Calculated properties

According to r2SCAN, a Ga atom (bonded to 4 O; 3.97 Å from the defect) at an O vacancy (charge 0; the missing O was bonded to 2 Ga and 1 Zn; nearest metals Ga at 1.2 Å, Ga at 1.5 Å, Zn at 2.7 Å, Ga at 3.5 Å and Zn at 3.6 Å) in amorphous Ga-Zn-O with Ga:Zn = 2:1 (remark: not checked against measurements; a learned potential made the glass; includes a lasting rearrangement of the glass; with the core hole its sign may differ) has an initial-state Ga 1s core-level binding energy shift relative to the Ga average in the defect-free film of -0.47 eV and a Ga 1s binding energy shift without final-state effects, relative to the same atom in the absence of the defect of -0.27 eV. At the r2SCAN level, a Ga atom (with a share of the trapped electrons; neighbours O at 1.86, 1.90 and 1.91 Å; nearest metal In at 2.70 Å; 1.71 Å from the defect) at an O vacancy with one H 2.9 Å away (charge -1; as H on metal; the missing O was bonded to 2 In, 1 Ga and 1 Zn; the metals nearest to the vacant site are In at 1.4 Å, Ga at 1.7 Å, In at 2.5 Å, Zn at 2.5 Å and In at 3.6 Å) in amorphous In-Ga-Zn oxide (In:Ga:Zn = 3:1:1) (remark: not checked against measurements; a learned potential made the glass; metals trap two of the electrons, and in HSE06 such forms are almost never as stable as charge +1; without the cell's charged background, about 0.2 eV higher per unit of positive charge; with the core hole its sign may differ) shows an initial-state Ga 1s core-level binding energy shift relative to the Ga average in the defect-free film of -0.01 eV and a Ga 1s binding energy shift without final-state effects, relative to the same atom in the absence of the defect of 0.12 eV. According to r2SCAN, a Ga atom (bonded to 5 O; to 4 O without the defect; 3.84 Å from the defect) at an O vacancy (charge +2; the missing O was bonded to 4 In; nearest metals In at 2.1 Å, In at 2.2 Å, In at 2.2 Å, In at 2.2 Å and Ga at 3.4 Å) in amorphous In-Ga-O with In:Ga = 1:1 (remark: not checked against measurements; a learned potential made the glass; without the cell's charged background, about 0.2 eV higher per unit of positive charge; with the core hole its sign may differ) has an initial-state Ga 1s core-level binding energy shift relative to the Ga average in the defect-free film of 0.22 eV and a Ga 1s binding energy shift without final-state effects, relative to the same atom in the absence of the defect of 0.34 eV. According to r2SCAN, a Ga atom (bonded to 4 O; 3.80 Å from the defect) at an O vacancy holding one H (charge -1; as H on metal; the missing O was bonded to 2 Ga and 1 Zn; nearest metals Ga at 1.5 Å, Ga at 1.7 Å, Zn at 2.1 Å, Zn at 3.2 Å and Zn at 3.4 Å) in amorphous In-Ga-Zn oxide (In:Ga:Zn = 1:1:2) (remark: not checked against measurements; a learned potential made the glass; metals trap two of the electrons, and in HSE06 such forms are almost never as stable as charge +1; without the cell's charged background, about 0.2 eV higher per unit of positive charge; with the core hole its sign may differ) has an initial-state Ga 1s core-level binding energy shift relative to the Ga average in the defect-free film of 0.22 eV and a Ga 1s binding energy shift without final-state effects, relative to the same atom in the absence of the defect of -0.07 eV.